Calculated properties

1. orthorhombic TaWN2 [Pmm2], Pmm2 order with 17% unlike pairs: optB86b-vdW (remark: doubtful: it includes the strain energy of another functional's geometry) total energy with respect to the Pmm2 configuration with 33% unlike-atom pairs 2.679 meV per atom